DFT results

At the DFT-HSE06 level, cubic Laves phase TiCo2 (+3% biaxial strain in (110), no Poisson relaxation) shows an electronic density of states near the Fermi level (within about 0.2 eV) of 0.900 states/eV per atom, a strain energy per atom of 27.41 meV per atom and a mean biaxial stress (tension positive) of 12.55 GPa.
According to DFT-PBEsol, Y4Te3Se3S (space group No. 5) has a formation enthalpy of -1.62 eV atom⁻¹.
According to DFT-PBEsol, Ge3S2Se (space group No. 71) (remark: without LO-TO splitting) has a top zone-centre optical mode of 212 cm-1.
At the DFT-HSE06 level, LaYSc2Sb2 (space group No. 74) shows an electronic density of states near the Fermi level (within about 0.4 eV) of 0.662 states/eV per atom, a VRH shear modulus G of 43.53 GPa, a polycrystalline Young's modulus (Hill) of 108.5 GPa, an ω_max(Γ) of the simulation cell of 255.6 cm-1, a mixing enthalpy with respect to P4/nmm YScSb and P4/nmm LaScSb of 16.76 meV per atom and a Poisson's ratio (Hill) of 0.246.
According to rev-vdW-DF2, Cs3RbCu2P2 (space group No. 6) has a calculated Eg of 0.78 eV.
According to DFT (LDA), Mg4GeSe5 (space group I4/m) has a calculated minimum direct band gap of 1.281 eV.
At the EAM (force field) level, Ni5Cu (space group No. 123) (in the unit cell of Ni5Ag) (remark: without LO-TO splitting) shows a top zone-centre optical mode of 262 cm-1.
According to DFT-r2SCAN, NbZn2Al3 (space group No. 123) has a formation enthalpy of -0.08 eV atom⁻¹.
At the PET-OMat-S (machine-learned potential) level, Sc2AgGa3 (space group P3m1) (remark: without LO-TO splitting) shows a top zone-centre optical mode of 236 cm-1.
At the DFT-PBEsol level, B3N2As (space group No. 21) shows a directionally averaged hole effective mass (harmonic mean) of 0.316 m_e, a VRH shear modulus G of 215.3 GPa, a polycrystalline Young's modulus (Hill) of 500.3 GPa, a Poisson's ratio (Hill) of 0.162 and an empirical Vickers hardness estimate of 32.52 GPa.
Experiment gives Si0.8C0.2 (alloy, amorphous) a band gap of 2.0 eV (film, plasma-deposited from SiH4 and C2H4). At the DFT-r2SCAN level, CSi4 (space group Imma) shows a calculated Eg of 0.00 eV.
At the DFT-PBEsol level, CaMg3P2N6 (space group No. 1) shows a polycrystalline transverse sound velocity of 5.013 km/s and a θD^el of 736.1 K.
At the DFT-PBEsol level, GaAlIn3BAs6 (space group No. 8) shows a polycrystalline longitudinal sound velocity of 4.561 km/s, a polycrystalline transverse sound velocity of 2.511 km/s and a θD^el of 290.9 K.
At the DFT-PBEsol level, GaAl4PSb4 (space group No. 160) ((0001)-plane biaxial strain: +2%) shows a volume per atom of 28.0 Å³ per atom.
According to DFT-HSE06, KLaGeF6 (space group No. 143) has an elastic stiffness coefficient c13 of 18.64 GPa, an elastic stiffness coefficient c33 of 100.3 GPa, an elastic stiffness coefficient c44 of 17.75 GPa, a Poisson's ratio (Hill) of 0.261, a polycrystalline longitudinal sound velocity of 3.946 km/s and a polycrystalline transverse sound velocity of 2.243 km/s.
At the DFT-PBEsol level, RbNaOsO4 (space group No. 82) shows a volume per atom of 21.0 Å³ per atom.
At the SevenNet-0 (machine-learned potential) level, CuInAl3GaO8 (space group R3m) shows a volume per atom of 10.5 Å³ per atom.
At the PET-OMAD-S (machine-learned potential) level, Sc4P3Se (space group No. 221) shows a polycrystalline longitudinal sound velocity of 6.662 km/s, a polycrystalline transverse sound velocity of 3.971 km/s and a θD^el of 495.8 K.
According to DFT (LDA), SnIn4Te7 (space group P-3m1) (remark: without LO-TO splitting) has a top zone-centre optical mode of 151 cm-1.
At the PET-OMat-S (machine-learned potential) level, MnPt5Fe2 (space group No. 139) (remark: not the ground state) shows a formation enthalpy of -0.25 eV atom⁻¹.
According to DFT-PBEsol, CuAg2O (space group No. 12) has a volume per atom of 13.3 Å³ per atom.
According to DFT-r2SCAN, stannite Zn2CuInS4 (remark: doubtful) has a static dielectric constant of 9.6.
At the RPA@r²SCAN level, Nb2WB6 (space group R-3m) (remark: doubtful: the cell and its end members may not have kept one structure) shows a mixing enthalpy with respect to P6/mmm NbB2 and P6/mmm WB2 of -1.854 meV per atom.
At the HLE17 level, RbKMg2Sb2 (space group No. 99) (remark: doubtful) shows a directionally averaged hole effective mass (harmonic mean) of 0.665 m_e.